Simulation summary

## Si1 Sn7 (P-43m)
GGA-PBE results
remark: doubtful
Hill shear modulus: 18.04 GPa
Young's modulus E in the Hill approximation: 47.06 GPa
second-order elastic constant C11: 62.30 GPa
second-order elastic constant C12: 28.84 GPa
second-order elastic constant C44: 18.98 GPa
polycrystalline Poisson's ratio ν (Hill average): 0.304